r2SCAN+D3(BJ) gives C5Cl2BrI2N (space group P21/c, monoclinic) a harmonic mean of the directional hole effective masses of 2.015 m_0, a shear modulus (VRH average) of 3.91 GPa, a VRH-averaged elastic modulus E of 10.39 GPa and a Poisson's ratio (Hill) of 0.329.